Calculated properties

According to AM05, a substitutional aluminum impurity at the silicon site (AlSi) (site 2 of 3) in beta′-Mg$_{9}$Si$_{5}$ (1 in 10) (remark: doubtful: it includes the strain energy of another functional's geometry) has a substitution energy E$_{sub}$ of 0.71 eV.
According to HSE06 hybrid DFT, the (100) Cu$_{2}$Ag$_{5}$ surface (C2/m, #12) (4.7 Å film) has a work function Φ of 4.34 eV.
At the HISS level, a free-standing 2D crystal of TiHf$_{2}$Se$_{6}$ shows a computed maximum gap around the Fermi energy of 1.276 eV and a computed HOMO-LUMO energy gap ΔE$_{HL}$ of 1.276 eV.
At the r2SCAN meta-GGA level, the (11-20) surface of Y2TeS (R3m) (5.9 Å film) shows a surface energy σ of 0.97 J m⁻².
At the r2SCAN meta-GGA level, a substitutional strontium impurity at the manganese site (SrMn) in cubic MnCsCl$_{3}$ (1 in 8) shows a net spin magnetisation per cell of 5 Bohr magnetons and a maximum site-projected spin moment of 4.554 Bohr magnetons.
At the HISS level, the (110) BeGeSb$_{2}$ surface (I$\bar{4}$2d, #122) (10.3 Å film) shows a computed band gap of 0.63 eV.
According to DFT-LDA, a substitutional aluminum impurity at the gallium site (AlGa) in Ga$_{2}$Mo$_{2}$C (P6$_{3}$/mmc, #194) (1 in 16) (remark: doubtful: it includes the strain energy of another functional's geometry) has a substitution energy E$_{sub}$ of 0.01 eV.
According to rSCAN, the (100) CdCa$_{2}$AsSb surface (Cmc2$_{1}$, #36) (8.8 Å film) has a computed E$_{g}$ (direct) of 0.867 eV.
According to vdW-DF-cx, a substitutional lead impurity at the magnesium site (PbMg) in ordered SrMgSi$_{0.5}$Ge$_{0.5}$ (P4mm, #99) (1 in 8) (remark: doubtful: it includes the strain energy of another functional's geometry) has a substitution energy E$_{sub}$ of 1.18 eV.
According to HSE06 hybrid DFT, a neutral selenium vacancy (VSe) (site 1 of 3) in Zn$_{6}$SSe$_{5}$ (Pmm2, #25) (24-atom cell) has a computed maximum gap around the Fermi energy of 2.066 eV and a computed HOMO-LUMO energy gap ΔE$_{HL}$ of 2.066 eV.
At the r²SCAN+D3(BJ)-ATM level, the (100) PdLa$_{2}$O$_{2}$ surface (I4/mmm, #139) (5.9 Å film) shows a work function Φ of 2.73 eV.
At the r²SCAN+SOC level, the (0001) In$_{2}$Se surface (P6$_{3}$/mmc, #194) (22.5 Å film) shows a surface energy σ of 0.20 J m⁻².
According to HISS+SOC, the (110) surface of ScHfIrPd (F-43m) (11.5 Å film) (remark: doubtful: it includes the strain energy of another functional's geometry) has a surface energy σ of 1.59 J m⁻².
At the r²SCAN+rVV10 level, a neutral nitrogen interstitial defect (N$_{i}$) in Ni$_{3}$VSe$_{4}$ (P$\bar{4}$3m, #215) (32-atom cell, from the pure elements) shows a defect formation enthalpy ΔH$_{f}$ of 0.87 eV.
According to MS2, AlPtHf (P$\bar{6}$2m, #189) (remark: doubtful: the cells may differ in a second way, such as a distortion that only some of them made, so their differences needn't come from the stated change) has a density of states within about 0.4 eV of the Fermi energy of 0.337 states/eV per atom.
At the DFT-LDA level, a slab cut parallel to the (11$\bar{2}$0) plane of Ca$_{2}$N (about 7 Å thick, with Mg for the outermost Ca) shows a computed band gap of 0.00 eV.